wurtzite GaN, Mn<sub>Ga</sub>-Zn<sub>Ga</sub> pair, charge -1, spin 2, about Cs symmetry, nucleus: Mn with 4 N at 1.89 to 2.01 Å, part of the defect and with the most spin / PBEsol on HSE06 geometries (remark: not checked against measurements; the sign means little, as η is near 1) / quadrupole coupling eQVzz/h of ⁵⁵Mn: 25.9 MHz
cubic InP (space group F-43m), Mn<sub>In</sub> center, charge -1, spin 5/2, about Td symmetry, nucleus: Mn with 4 P at 2.48 Å, part of the defect and with the most spin / DD-PBE0 on HSE06 geometries (remark: not checked against measurements) / quadrupole coupling eQVzz/h of ⁵⁵Mn: 0.00 MHz